Task: estimate the rVV10 result for GaTlSSe in P-6m2 (uniaxial strain ε = +1% along [11-20]).
Answer: cell volume per atom 27.3 Å^3/atom